Calculated properties

| compound | symmetry | case | method | remark | result |
|---|---|---|---|---|---|
| TlTiSbO6 | P312 | - | Boltzmann equation in r2SCAN | - | share of the lattice thermal conductivity that is tunnelling between modes at 300 K by the Boltzmann equation in r2SCAN 4.07 %; ratio of the best direction's lattice thermal conductivity to the worst's at 300 K by the Boltzmann equation in r2SCAN 1.10; lattice thermal conductivity in r2SCAN at 300 K in the worst direction 6.08 W/(m K); mean width of the phonons, as a share of their frequency, at 300 K by the Boltzmann equation in r2SCAN 1.83 %; mean lattice thermal conductivity at 300 K by the Boltzmann equation in r2SCAN 6.47 W/(m K) |
| Gd2Si2O7 | P2_1/c | - | Boltzmann equation in r2SCAN | without scattering by spins | ratio of the lattice thermal conductivity in r2SCAN at 300 K in the best direction to that in the worst 1.47; lattice thermal conductivity in r2SCAN at 300 K in the worst direction 2.30 W/(m K) |
| HgSnAs2 | I-42d | temperature: 300, grain: 20 | PBEsol | without scattering by electrons | lattice thermal conductivity in its best direction at 300 K by the Boltzmann equation in PBEsol 1.44 W/(m K); mean lattice thermal conductivity with one isotope of each element at 300 K by the Boltzmann equation in PBEsol 1.43 W/(m K); lattice thermal conductivity along a at 300 K by the Boltzmann equation in PBEsol 1.44 W/(m K); lattice thermal conductivity along b at 300 K by the Boltzmann equation in PBEsol 1.44 W/(m K); lattice thermal conductivity along c at 300 K by the Boltzmann equation in PBEsol 1.40 W/(m K) |
| Ta2B | I4/mcm | - | r²SCAN | - | net magnetic moment 0.00 μB per atom |
| (0001) BiAgP2Se6 surface | R-3 | - | r2SCAN+rVV10 | - | ionization potential 5.86 eV |
| Sr2Na3SbO6 | C2/m | - | PBE0, of the electrons alone, at long wavelengths | - | birefringence 0.104; refractive index 1.721 |
| TiHf2N3 | I4/mmm | - | r²SCAN | - | density 11.21 g/cm³; energy above competing phases 31 meV/atom; cohesive energy 7.19 eV/atom; states at Fermi level 0.34 per eV per atom |
| Zn2MgS3 | Cmc2_1 | - | B3LYP | - | calculated least direct gap 3.91 eV; density 3.22 g/cm³; energy above competing phases 8 meV/atom |